- Y4SiSe3 (space group I4/mmm): r²SCAN E_f -1.85 eV per atom
- eulytite-type Bi₄Ge₃O₁₂: MACE-MPA-0 (machine-learned potential) E_f -1.67 eV per atom
- ordered In₀.₈Ga₀.₂As₀.₆Sb₀.₄ (space group #160): r2SCAN+rVV10+SOC (remark: doubtful: it includes the strain energy of another functional's geometry) E_f -0.24 eV per atom
- ordered Hf₂Zr₁.₅Ti₁.₅Cu (space group #166): r²SCAN E_f 0.09 eV per atom
- La3Zn2Ga (space group Cmmm): HSE (remark: doubtful: it includes the strain energy of another functional's geometry) E_f -0.44 eV per atom
- ScPt5Zn4 (space group P4/mmm): SOGGA (remark: doubtful: it includes the strain energy of another functional's geometry) E_f -0.67 eV per atom
- Nb3AlC (space group Cmcm): SOGGA (remark: doubtful: it includes the strain energy of another functional's geometry) E_f -0.49 eV per atom
- Cu₃NiAl₆ intermetallic (space group #38): rev-vdW-DF2 (remark: doubtful: it includes the strain energy of another functional's geometry) E_f -0.20 eV per atom
- AlLuH₅F (space group #107): r²SCAN E_f -0.83 eV per atom
- YLu₂Sc₃Pd₆ intermetallic (space group #71): r²SCAN E_f -0.92 eV per atom
- MgCd8 (space group I4/mmm): SevenNet-l3i5 (machine-learned potential) E_f -0.02 eV per atom
- Cu₂Co₈Ni intermetallic (space group #12): r²SCAN E_f 0.05 eV per atom
- AgCu₃Ge₂S₆ (space group #1): HSE E_f -0.39 eV per atom
- Y₃NiIn₅ intermetallic (space group #189): r²SCAN E_f -0.61 eV per atom
- RuNi₅ intermetallic (space group #59): GGA-PBEsol E_f 0.08 eV per atom
- Cu₄Pd₂AuSn intermetallic (space group #38): HSE E_f -0.26 eV per atom
- Pd3PtGe2 (space group C2/c): mBEEF (remark: doubtful: it includes the strain energy of another functional's geometry) E_f -0.58 eV per atom
- Al₂In₃NP₄ (space group #8): GGA-PBEsol E_f -0.32 eV per atom
- Pt₂TiS₅Se (space group #156): LDA (remark: doubtful: it includes the strain energy of another functional's geometry) E_f -0.78 eV per atom
- Co3Ni2Al5 (space group P4/mmm): HSE (remark: doubtful: it includes the strain energy of another functional's geometry) E_f -0.56 eV per atom
- Ti4NbN4 (space group I4/m): r2SCAN+rVV10 E_f -1.79 eV per atom
- Sr₄ZnIn intermetallic (space group #123): GGA-PBEsol E_f -0.22 eV per atom
- CoNiCu₂ intermetallic (space group #156): MACE-MPA-0 (machine-learned potential) E_f 0.04 eV per atom
- MgLaCu₂Ga₂ intermetallic (space group #164): MACE-MPA-0 (machine-learned potential) E_f -0.40 eV per atom